crystal  case  theory  N↑ − N↓ summed over all Ga atoms [electrons]  N↑ − N↓ summed over all In atoms [electrons]  N↑ − N↓ summed over all N atoms [electrons]
wurtzite gallium(III) nitride  In substituting for Ga adjacent to a vacancy on the Ga sublattice, Q = 0, S = 3/2, point group ~Cs  HSE06 hybrid DFT  -0.04  0.00  3.04